Simulation summary

[DFT (PBE)] intermetallic LaPt2Zn (space group P6_3/mmc, No. 194): D(E) averaged from about 0.4 eV below to about 0.4 eV above EF = 0.456 states/eV per atom
[DFT (PBEsol)] TaSiC2 (space group P3m1), neutral H interstitial, 36-atom cell: D(E) averaged from about 0.4 eV below to about 0.4 eV above EF = 0.293 states/eV per atom
[DFT-LDA] Ga2Al2AsSb3 (space group R3m), Cd substituting for Al (site 1 of 2), 1 in 8: D(E) averaged from about 0.4 eV below to about 0.4 eV above EF = 0.123 states/eV per atom
[r2SCAN meta-GGA] Ba3HfNb2O9 (space group P4/mmm), neutral O vacancy (site 4 of 4), 30-atom cell: D(E) averaged from about 0.4 eV below to about 0.4 eV above EF = 0.322 states/eV per atom
[DFT-LDA] chromium niobium carbide (Cr5NbC6) (space group Pmmm, No. 47): D(E) averaged from about 0.4 eV below to about 0.4 eV above EF = 0.847 states/eV per atom, spin polarization near EF = 26.16 %, max. atomic spin moment ms = 0.916 Bohr magnetons
[LDA (VWN)] intermetallic NbMo2 (space group P-3m1, No. 164), +2.4% in-plane biaxial strain, (0001)-oriented (pseudocubic {111}): D(E) averaged from about 0.4 eV below to about 0.4 eV above EF = 0.584 states/eV per atom
[DFT (PBEsol)] bismuth ruthenium iron oxide (Bi2RuFeO6) (space group R3, No. 146), iron-site lead, on 1 of 4 sublattice sites (remark: not the ground state): D(E) averaged from about 0.4 eV below to about 0.4 eV above EF = 0.584 states/eV per atom, spin polarization near EF = 6.56 %, M_tot per cell = 9.832 Bohr magnetons, max. atomic spin moment ms = 3.368 Bohr magnetons
[PBEsol+D3(BJ)] strontium aluminum silicide (SrAl2Si2) (space group P-3m1, No. 164), silicon-site gallium, on 1 of 12 sublattice sites: D(E) averaged from about 0.4 eV below to about 0.4 eV above EF = 0.205 states/eV per atom
[DFT (PBE)] PtSTe (space group Cm, No. 8): D(E) averaged from about 0.4 eV below to about 0.4 eV above EF = 0.283 states/eV per atom
[WC] tungsten titanium carbide (WTiC2) (space group R-3m, No. 166), neutral tungsten vacancy, supercell of 28 atoms: D(E) averaged from about 0.4 eV below to about 0.4 eV above EF = 0.308 states/eV per atom
[DFT (PBEsol)] copper telluride (CuTe2) (space group Pa-3, No. 205): D(E) averaged from about 0.4 eV below to about 0.4 eV above EF = 0.613 states/eV per atom
[r2SCAN meta-GGA] L12 LaPd3 (space group Pm-3m) (remark: doubtful): D(E) averaged from about 0.4 eV below to about 0.4 eV above EF = 0.211 states/eV per atom
[TPSS] ε-ZrH2 (space group I4/mmm, No. 139), neutral interstitial boron atom, supercell of 24 atoms: D(E) averaged from about 0.4 eV below to about 0.4 eV above EF = 0.275 states/eV per atom
[DFT (PBEsol)] CuAl2-type Fe2B, neutral boron vacancy, supercell of 24 atoms: D(E) averaged from about 0.4 eV below to about 0.4 eV above EF = 0.938 states/eV per atom, spin polarization near EF = -0.27 %, M_tot per cell = 27 Bohr magnetons, max. atomic spin moment ms = 1.857 Bohr magnetons
[DFT (PBE)] lanthanum gold germanide (LaAuGe) (space group P6_3mc, No. 186), germanium-site aluminum, x_Al = 12.5%: D(E) averaged from about 0.4 eV below to about 0.4 eV above EF = 0.332 states/eV per atom
[DFT (PBEsol)] intermetallic LiIrAl2 (space group Fm-3m, No. 225), neutral lithium vacancy, supercell of 32 atoms: D(E) averaged from about 0.4 eV below to about 0.4 eV above EF = 0.386 states/eV per atom
[SCAN] post-perovskite RhCaO3, oxygen-site nitrogen (4-fold site), x_N = 8.33% (remark: doubtful: the run may have ended in a false, metastable or unconverged electronic or spin state): D(E) averaged from about 0.4 eV below to about 0.4 eV above EF = 0.473 states/eV per atom, M_tot per cell = 0.001 Bohr magnetons, max. atomic spin moment ms = 0.000 Bohr magnetons
[WC] intermetallic Pd3Au2CuSn6 (space group P-3m1, No. 164): D(E) averaged from about 0.4 eV below to about 0.4 eV above EF = 0.405 states/eV per atom
[DFT (PBEsol)] intermetallic LiPt2Sn (space group P6_3/mmc, No. 194), lithium-site zinc, on 1 of 8 sublattice sites: D(E) averaged from about 0.4 eV below to about 0.4 eV above EF = 0.441 states/eV per atom
[r2SCAN meta-GGA] titanium niobium vanadium nitride (TiNbVN3) (space group C2, No. 5): D(E) averaged from about 0.4 eV below to about 0.4 eV above EF = 0.535 states/eV per atom
[DFT (PBE)] güggenite (Cu2MgO3): D(E) averaged from about 0.4 eV below to about 0.4 eV above EF = 0.375 states/eV per atom, max. atomic spin moment ms = 0.088 Bohr magnetons; vs experiment: ordered moment 0.32 μB (for Cu)
[DFT (PBE)] intermetallic Ag9In2Sn (space group P2/m, No. 10), silver-site lithium (site 4 of 4), on 1 of 18 sublattice sites: D(E) averaged from about 0.4 eV below to about 0.4 eV above EF = 0.282 states/eV per atom
[RPBE] intermetallic Zn3Sn (space group Pmmn, No. 59): D(E) averaged from about 0.4 eV below to about 0.4 eV above EF = 0.358 states/eV per atom
[DFT (PBEsol)] Hf2TiVN4 (space group Cmmm), Zr substituting for Hf, 12.5% Zr: D(E) averaged from about 0.4 eV below to about 0.4 eV above EF = 0.453 states/eV per atom, spin polarization near EF = 2.44 %, M_tot per cell = 3.735 Bohr magnetons, max. atomic spin moment ms = 1.141 Bohr magnetons
[DFT (PBEsol)] Si2CGe (space group R3m, No. 160): D(E) averaged from about 0.4 eV below to about 0.4 eV above EF = 0.142 states/eV per atom
[DFT (PBEsol)] Cu6SnGe (space group Pmm2), neutral Sn-on-Ge antisite, 32-atom cell: D(E) averaged from about 0.4 eV below to about 0.4 eV above EF = 0.256 states/eV per atom
[PBE+D3(BJ)] ordered NbS1.5Se0.5 (space group P-6m2, No. 187) (remark: doubtful): D(E) averaged from about 0.4 eV below to about 0.4 eV above EF = 0.698 states/eV per atom
[r2SCAN meta-GGA] zirconium platinum nickel silicide (ZrPtNiSi2) (space group F222, No. 22): D(E) averaged from about 0.4 eV below to about 0.4 eV above EF = 0.565 states/eV per atom
[r2SCAN meta-GGA] ZrRuSi (space group P-62m): D(E) averaged from about 0.4 eV below to about 0.4 eV above EF = 0.424 states/eV per atom
[RPBE] PtCoO2 (space group R-3m), under -2.25% of biaxial strain in the (0001) plane (on the ordered crystal's own axes): D(E) averaged from about 0.4 eV below to about 0.4 eV above EF = 0.279 states/eV per atom
[DFT (PBEsol)] Zr2HfCN2 (space group P-3m1, No. 164), carbon-site silicon, on 1 of 4 sublattice sites: D(E) averaged from about 0.4 eV below to about 0.4 eV above EF = 0.303 states/eV per atom
[r2SCAN+D3(BJ)] MoSeTe (space group Pm, No. 6), tellurium-site antimony (site 3 of 4), x_Sb = 12.5%: D(E) averaged from about 0.4 eV below to about 0.4 eV above EF = 0.356 states/eV per atom